BaRuSbO6 (P312), H(i)⁰ defect, supercell size: 27 atoms by HSE06 → calculated highest occupied to lowest unoccupied eigenvalue gap 1.067 eV, net spin magnetization integrated over the cell 8 μ_B, highest spin magnetic moment among all atomic sites 2.132 μ_B